Calculated properties

r²SCAN with a full core hole predicts that an O atom (of a hydroxyl; neighbours Zn at 2.01 Å (which has 4 O), Zn at 2.01 Å (4 O), Zn at 2.04 Å (4 O); H at 0.977 Å; 0.98 Å from the defect) at interstitial H (charge +1; as a hydroxyl; nearest metals Zn at 2.4 Å, Zn at 2.5 Å, Zn at 2.6 Å, Zn at 2.6 Å and Ga at 2.8 Å) in a-Ga-Zn-O (cation ratio Ga:Zn = 1:5) (remark: such values missed their lab check; a learned potential made the glass) has an E$_{onset}$(with defect) − E$_{onset}$(without defect) for the same atom's O K-edge absorption of 2.09 eV and an O K-edge XAS spectral centroid relative to that of the same atom in the absence of the defect of 0.63 eV.
r²SCAN with half a core hole predicts that an O atom (of a hydroxyl; neighbours Ga at 1.86 Å (which has 4 O), Ga at 1.93 Å (4 O); H at 0.997 Å; 1.0 Å from the defect) at interstitial H (charge +1; as a hydroxyl; nearest metals Ga at 2.4 Å, Ga at 2.5 Å, Zn at 2.9 Å, Zn at 3.1 Å and Ga at 3.2 Å) in InGaZnO$_{4}$ in a low-density amorphous state at 5.24 g/cm³ (remark: such values missed their lab check; a learned potential made the glass) has an E$_{onset}$(with defect) − E$_{onset}$(without defect) for the same atom's O K-edge absorption of 1.73 eV and an O K-edge XAS spectral centroid relative to that of the same atom in the absence of the defect of 1.52 eV.
r²SCAN with a full core hole predicts that an O atom (of a hydroxyl; neighbours Ga at 1.91 Å (which has 4 O), Zn at 2.23 Å (5 O), In at 2.30 Å (6 O); H at 1.012 Å; 1.01 Å from the defect) at interstitial H (charge +1; as a hydroxyl; nearest metals Ga at 2.2 Å, Zn at 2.4 Å, Zn at 2.6 Å, Ga at 2.9 Å and In at 2.9 Å) in non-crystalline In–Ga–Zn oxide with [In]:[Ga]:[Zn] = 2:1:3 (remark: such values missed their lab check; a learned potential made the glass) has an E$_{onset}$(with defect) − E$_{onset}$(without defect) for the same atom's O K-edge absorption of 1.72 eV and an O K-edge XAS spectral centroid relative to that of the same atom in the absence of the defect of 0.82 eV.